Calculated properties

According to r²SCAN+rVV10, NiPt<sub>2</sub>(001) surface (I4<sub>1</sub>/amd, #141) (film 17.1 angstroms in thickness) has a magnetization M of 0.6 Bohr magnetons per atom.
According to r2SCAN, USiSe (I4/mmm, #139) has a magnetization M of 0.7 Bohr magnetons per atom.
According to r²SCAN+SOC, VZrS<sub>4</sub>(010) surface (Pc, #7) (film 6.0 angstroms in thickness) has a magnetization M of 0.2 Bohr magnetons per atom.
At the PBEsol level, the (101) surface of CeCuOTe (P4/nmm) (11.1 Å film) shows a magnetization M of 0.2 Bohr magnetons per atom.
At the PBEsol level, scheelite-type holmium orthovanadate(001) surface (film 5.5 angstroms in thickness) shows a magnetization M of 0.7 Bohr magnetons per atom.
According to PBEsol, CuUPO (P4/nmm, #129) has a magnetization M of 0.5 Bohr magnetons per atom.
According to r²SCAN+rVV10, Ni<sub>5</sub>Pd<sub>4</sub>Fe<sub>2</sub> (C2/m, #12) has a magnetization M of 1.0 Bohr magnetons per atom.
At the r²SCAN+rVV10 level, Al<sub>5</sub>PdCo<sub>4</sub>(101) surface (P4/mmm, #123) (film 5.5 angstroms in thickness) shows a magnetization M of 0.4 Bohr magnetons per atom.